{"formula": "DyAl", "case": "(110) film, approximately 10 Å thick, with Lu on the outermost Dy sites", "xc": "WC", "DOS near EF (about ±0.2 eV) [states/eV per atom]": 4.469, "spin polarization near the Fermi level [%]": -89.81, "maximum local spin moment [μ_B]": 4.729}
{"formula": "Zr3O", "sg": "R-3c", "xc": "r2SCAN+rVV10", "DOS near EF (about ±0.2 eV) [states/eV per atom]": 0.374}
{"formula": "Pd2P", "sg": "Fm-3m", "xc": "GGA-PBEsol", "DOS near EF (about ±0.2 eV) [states/eV per atom]": 0.678, "average electron speed at the Fermi level [10⁵ m/s]": 5.708, "isotropic shear modulus μ (Hill approximation) [GPa]": 40.86, "E_VRH [GPa]": 114.1, "elastic modulus C11 [GPa]": 226.7, "elastic modulus C12 [GPa]": 160.6}
{"formula": "MgSc3Pd2", "case": "(110) film, about 12 Å thick, with Li for the outermost Mg", "xc": "GGA-PBEsol", "DOS near EF (about ±0.2 eV) [states/eV per atom]": 0.926}
{"formula": "IrRh3", "sg": "I4/mmm", "case": "(100) surface, 9.5 Å film", "xc": "r²SCAN", "remark": "doubtful", "DOS near EF (about ±0.2 eV) [states/eV per atom]": 1.346}
{"formula": "alpha-RhBi2", "case": "(001)-oriented surface, 12.3 Å thick film", "xc": "r2SCAN+D3(BJ)-ATM", "DOS near EF (about ±0.2 eV) [states/eV per atom]": 0.482}
{"formula": "SrLaO4", "sg": "Cm", "xc": "WC", "DOS near EF (about ±0.2 eV) [states/eV per atom]": 1.136}
{"formula": "CaZnGe", "sg": "P63/mmc", "case": "(11-20)-oriented surface, 6.4 Å thick film", "xc": "vdW-DF3-opt1", "remark": "doubtful", "DOS near EF (about ±0.2 eV) [states/eV per atom]": 0.514}
{"formula": "Zr4CoPd", "sg": "P4/mcc", "case": "(101)-oriented surface, 8.2 Å thick film", "xc": "r2SCAN+rVV10", "DOS near EF (about ±0.2 eV) [states/eV per atom]": 1.040}
{"formula": "Ca4LaSe5", "case": "(001) film, about 15 Å thick ({100} on the underlying cubic axes)", "xc": "HSE", "DOS near EF (about ±0.2 eV) [states/eV per atom]": 0.129}
{"formula": "Ta4Au", "sg": "Fmmm", "xc": "BEEF-vdW", "DOS near EF (about ±0.2 eV) [states/eV per atom]": 0.965}
{"formula": "Ag2ClF2", "sg": "Fddd", "case": "(001)-oriented surface, 4.7 Å thick film", "xc": "MS-PBEl", "DOS near EF (about ±0.2 eV) [states/eV per atom]": 0.431}
{"formula": "MgAuIn", "sg": "F-43m", "case": "(110)-oriented surface, 11.4 Å thick film", "xc": "r2SCAN+SOC", "remark": "doubtful", "DOS near EF (about ±0.2 eV) [states/eV per atom]": 0.437}
{"formula": "Y4RuNi3", "sg": "P4/mmm", "case": "(110)-oriented surface, 7.1 Å thick film", "xc": "GGA-PBEsol", "DOS near EF (about ±0.2 eV) [states/eV per atom]": 0.847}
{"formula": "CrGa2Sb2", "sg": "Ibam", "case": "(010) surface, 5.8 Å film", "xc": "r²SCAN", "DOS near EF (about ±0.2 eV) [states/eV per atom]": 0.288, "maximum local spin moment [μ_B]": 2.443}
{"formula": "Ba4Sr2Ca3", "sg": "C2/m", "case": "(100)-oriented surface, 9.4 Å thick film", "xc": "DFT-LDA", "remark": "doubtful", "DOS near EF (about ±0.2 eV) [states/eV per atom]": 1.711}
{"formula": "D019 Ti3Sn", "sg": "P63/mmc", "xc": "BEEF-vdW", "DOS near EF (about ±0.2 eV) [states/eV per atom]": 1.130}
{"formula": "ZrMo2SiC4", "sg": "P3m1", "case": "(11-20)-oriented surface, 6.8 Å thick film", "xc": "r²SCAN", "DOS near EF (about ±0.2 eV) [states/eV per atom]": 0.354}
{"formula": "CaHgSn", "sg": "P63mc", "case": "(10-10) surface, 8.3 Å film", "xc": "r2SCAN+SOC", "DOS near EF (about ±0.2 eV) [states/eV per atom]": 0.536}
{"formula": "Ba2Cu3BiO6", "sg": "P4/mmm", "case": "(101) surface, 7.3 Å film", "xc": "r²SCAN", "DOS near EF (about ±0.2 eV) [states/eV per atom]": 0.468}
{"formula": "CaPt3Si", "sg": "I4mm", "case": "(100)-oriented surface, 8.0 Å thick film", "xc": "N12", "remark": "doubtful", "DOS near EF (about ±0.2 eV) [states/eV per atom]": 0.394}
{"formula": "Hf2Se3", "sg": "P21/m", "case": "(100)-oriented surface, 12.7 Å thick film", "xc": "GGA-PBEsol", "remark": "doubtful", "DOS near EF (about ±0.2 eV) [states/eV per atom]": 0.339}
{"formula": "IrZn8", "case": "(100) film, thickness ≈ 8 Å, indexed as {110} in the underlying cubic cell, Ag substituted for the outermost Zn", "xc": "GGA-PBEsol", "DOS near EF (about ±0.2 eV) [states/eV per atom]": 0.335}
{"formula": "LaPdGaAl", "sg": "R3m", "case": "(11-20) surface, 4.2 Å film", "xc": "DFT-LDA", "DOS near EF (about ±0.2 eV) [states/eV per atom]": 1.219}